Calculated properties

| compound | space group | system | theory | remark | result |
|---|---|---|---|---|---|
| HfO₂ on (0001) GaN | - | Ga atom (bonded to 3 N at 1.87 to 1.88 Å; 0.0 Å from the defect's centre; 1.2 Å into the GaN from the interface at the Ga face (0001) of GaN) at a Ga dangling bond (backed by three N) (charge +1; 1.2 Å into the GaN from the interface at the Ga face (0001) of GaN) in a stack | HSE06 ΔSCF | atoms' shifts narrowly missed their lab check; one small model of the interface | core-level Ga 2p binding-energy shift (relative to the same atom without the defect) 1.59 eV |
| amorphous InGaZnO₄ capped with amorphous Al₂O₃ | - | Ga atom (bonded to 1 N at 1.78 Å and 2 O at 1.78 to 1.79 Å; bonded to the added N; 0.8 Å into the amorphous InGaZnO4 from the interface) at an O vacancy with 2 N in place of 2 O beside it (charge 0; 0.6 Å into the amorphous InGaZnO4 from the interface) in a stack | r²SCAN ΔSCF on HSE06 geometries | atoms' shifts narrowly missed their lab check; one small model of the interface; includes a wider rearrangement of the stack | core-level Ga 2p binding-energy shift (relative to the mean line inside the amorphous InGaZnO4 without the defect) 0.12 eV |
| amorphous In-Ga-Zn oxide (In:Ga:Zn = 1:2:1) | - | Ga atom (neighbours O at 1.90, 1.92, 1.99 and 2.01 Å; H at 1.63 Å; nearest metal Ga at 2.84 Å; 1.63 Å from the defect) at interstitial H (charge -1; as H on metal; nearest metals Ga at 1.6 Å, Ga at 1.8 Å, Ga at 2.8 Å, In at 3.0 Å and Ga at 3.2 Å) | LAK ΔSCF on r²SCAN geometries | not checked against measurements; a learned potential made the glass; usually not the lowest form at this charge; without the cell's charged background, about 0.2 eV higher per unit of positive charge | core-level Ga 2p binding-energy shift (relative to its element's mean in the defect-free film) -0.60 eV |
| Al₂O₃ on (0001) Al₀.₂₅Ga₀.₇₅N | - | Ga atom (bonded to 3 N at 1.94 to 1.97 Å and 1 S at 2.27 Å; bonded to the added S; 1.5 Å into the Al0.25Ga0.75N from the interface at the N face (000-1) of Al0.25Ga0.75N) at an N dangling bond (backed by three Ga) with S in place of the N (charge 0; 0.5 Å into the Al0.25Ga0.75N from the interface at the N face (000-1) of Al0.25Ga0.75N) in a stack | HSE06 ΔSCF | atoms' shifts narrowly missed their lab check; one small model of the interface; the glass has partly ordered | core-level Ga 2p binding-energy shift (relative to the same atom without the defect) 0.07 eV |
| amorphous Ga2O3 | - | Ga atom (neighbours O at 1.79, 1.83, 1.86 and 1.94 Å; nearest metal Ga at 2.89 Å; 1.94 Å from the defect) at an O vacancy (charge +2; the missing O was bonded to 3 Ga; nearest metals Ga at 1.9 Å, Ga at 2.1 Å, Ga at 2.4 Å, Ga at 3.5 Å and Ga at 3.5 Å) | r²SCAN ΔSCF | not checked against measurements; a learned potential made the glass; without the cell's charged background, about 0.2 eV higher per unit of positive charge | core-level Ga 2p binding-energy shift (relative to its element's mean in the defect-free film) -0.01 eV |
| amorphous InGaO_x (In/Ga = 1/5) | - | Ga atom (neighbours O at 1.86, 1.89, 1.92 and 2.04 Å; H at 1.82 Å; nearest metal Ga at 3.05 Å; 1.82 Å from the defect) at an O vacancy holding one H (charge -1; as H on metal; the missing O was bonded to 3 Ga; nearest metals Ga at 1.9 Å, Ga at 2.1 Å, Ga at 2.2 Å, Ga at 3.2 Å and Ga at 3.3 Å) | HSE06 ΔSCF on r²SCAN geometries | not checked against measurements; a learned potential made the glass; metals trap two of the electrons, and in HSE06 such forms are almost never as stable as charge +1; without the cell's charged background, about 0.2 eV higher per unit of positive charge | core-level Ga 2p binding-energy shift (relative to its element's mean in the defect-free film) -0.37 eV |
| amorphous In-Ga oxide (In:Ga = 3:1) | - | Ga atom (with a share of the trapped electrons; neighbours O at 1.90, 1.91 and 1.98 Å; nearest metal Ga at 2.70 Å; 3.89 Å from the defect) at interstitial H (charge -1; as a hydroxyl; nearest metals In at 2.6 Å, In at 2.6 Å, In at 2.7 Å, In at 2.7 Å and In at 3.1 Å) | r²SCAN ΔSCF | not checked against measurements; a learned potential made the glass; metals trap two of the electrons, and in HSE06 such forms are almost never as stable as charge +1; includes a lasting rearrangement of the glass; without the cell's charged background, about 0.2 eV higher per unit of positive charge | core-level Ga 2p binding-energy shift (relative to its element's mean in the defect-free film) -0.39 eV |
| amorphous In-Ga-Zn oxide (In:Ga:Zn = 1:3:6) | - | Ga atom (neighbours O at 1.82, 1.82 and 1.88 Å; H at 1.62 Å; nearest metal Zn at 2.85 Å; 1.62 Å from the defect) at an O vacancy holding one H (charge +1; as H on metal; the missing O was bonded to 1 Ga and 3 Zn; nearest metals Ga at 1.7 Å, Zn at 2.0 Å, Zn at 2.1 Å, Zn at 2.6 Å and Zn at 3.4 Å) | HSE06 ΔSCF on r²SCAN geometries | not checked against measurements; a learned potential made the glass; without the cell's charged background, about 0.2 eV higher per unit of positive charge | core-level Ga 2p binding-energy shift (relative to its element's mean in the defect-free film) 0.05 eV |
| amorphous In-Ga-Zn oxide (In:Ga:Zn = 2:3:1) | - | Ga atom (with a share of the trapped electrons; neighbours O at 1.84, 1.92 and 1.93 Å; nearest metal In at 2.75 Å; 1.98 Å from the defect) at an O vacancy (charge 0; the missing O was bonded to 1 In, 1 Ga and 1 Zn; nearest metals In at 1.8 Å, Ga at 2.0 Å, Zn at 2.2 Å, In at 3.3 Å and In at 3.5 Å) | r²SCAN ΔSCF | not checked against measurements; a learned potential made the glass; includes a lasting rearrangement of the glass | core-level Ga 2p binding-energy shift (relative to its element's mean in the defect-free film) -0.13 eV |
| Al₂SiO₅ on (0001) GaN | - | Ga atom (bonded to 3 N at 1.98 to 2.00 Å; 0.0 Å from the defect's centre; 0.8 Å into the GaN from the interface at the Ga face (0001) of GaN) at a Ga dangling bond (backed by three N) (charge 0; spin moment 1 μB; 0.8 Å into the GaN from the interface at the Ga face (0001) of GaN) in a stack | r²SCAN ΔSCF on HSE06 geometries | atoms' shifts narrowly missed their lab check; one small model of the interface; the mean of any spin-split line | core-level Ga 2p binding-energy shift (relative to the same atom without the defect) -0.01 eV |
| monoclinic zirconium dioxide | P2₁/c, monoclinic | Ga-Sr pair (Ga_Zr–Sr_Zr), charge -3, atom: Ga with 6 O at 1.87 to 2.24 Å, part of the defect | PBEsol ΔSCF on r²SCAN geometries | such values missed their lab check, which had only other elements | core-level Ga 2p binding-energy shift (relative to Ga on Zr's site at charge -1) -0.47 eV |
| Al₂O₃/In₀.₅Ga₀.₅As(001) with the substrate ending in a cation plane | - | Ga atom (bonded to 1 O at 1.89 Å, 1 Cl at 2.26 Å and 2 As at 2.45 to 2.53 Å; bonded to the added Cl; 0.6 Å into the In0.5Ga0.5As from the interface) at a Ga dangling bond (backed by two As and one O) with added Cl (charge 0; 0.1 Å into the In0.5Ga0.5As from the interface) in a stack | HSE06 ΔSCF | atoms' shifts narrowly missed their lab check; one small model of the interface; the alloy is an ordered stand-in | core-level Ga 2p binding-energy shift (relative to the mean line inside the In0.5Ga0.5As without the defect) 0.57 eV |
| Si₃N₄ on polar Al₀.₂₅Ga₀.₇₅N surfaces | - | Ga atom (bonded to 3 N at 1.85 to 1.99 Å; 1.9 Å from the defect's centre; 1.4 Å into the Al0.25Ga0.75N from the interface at the N face (000-1) of Al0.25Ga0.75N) at an N vacancy (charge +1; 0.8 Å into the Al0.25Ga0.75N from the interface at the N face (000-1) of Al0.25Ga0.75N) in a stack | r²SCAN ΔSCF on HSE06 geometries | atoms' shifts narrowly missed their lab check; one small model of the interface | core-level Ga 2p binding-energy shift (relative to the mean line inside the Al0.25Ga0.75N without the defect) 0.48 eV |
| amorphous SiO2 on amorphous InGaZnO4 | - | Ga atom (bonded to 3 O at 1.85 to 1.94 Å and 2 Zn at 2.74 to 2.79 Å; 1.6 Å from the defect's centre; 2.8 Å into the amorphous InGaZnO4 from the interface) at an O vacancy (charge 0; 2.2 Å into the amorphous InGaZnO4 from the interface) in a stack | PBEsol ΔSCF on HSE06 geometries | atoms' shifts narrowly missed their lab check; one small model of the interface | core-level Ga 2p binding-energy shift (relative to the same atom without the defect) 0.04 eV; initial-state part of the Ga 2p shift (relative to the same atom without the defect) 0.61 eV; final-state (screening) part of the Ga 2p shift (relative to the same atom without the defect) -0.57 eV |
| amorphous GaZnO_x (Ga/Zn = 1/1) | - | Ga atom (neighbours O at 1.83, 1.86, 1.86 and 1.87 Å; nearest metal Ga at 2.91 Å; 2.4 Å from the defect) at interstitial H (charge +1; as a hydroxyl; nearest metals Ga at 2.4 Å, Zn at 2.4 Å, Ga at 2.7 Å, Ga at 2.7 Å and Zn at 2.9 Å) | LAK ΔSCF on r²SCAN geometries | not checked against measurements; a learned potential made the glass; includes a lasting rearrangement of the glass; without the cell's charged background, about 0.2 eV higher per unit of positive charge | core-level Ga 2p binding-energy shift (relative to its element's mean in the defect-free film) 0.53 eV |
| amorphous In-Ga-Zn oxide (In:Ga:Zn = 3:2:1) | - | Ga atom (with a share of the trapped electrons; neighbours O at 1.86, 1.89 and 1.95 Å; nearest metal Zn at 2.71 Å; 1.67 Å from the defect) at an O vacancy (charge 0; the missing O was bonded to 2 In, 1 Ga and 1 Zn; nearest metals Zn at 1.5 Å, Ga at 1.7 Å, In at 2.2 Å, In at 2.7 Å and In at 3.2 Å) | r²SCAN ΔSCF | not checked against measurements; a learned potential made the glass | core-level Ga 2p binding-energy shift (relative to its element's mean in the defect-free film) -0.39 eV |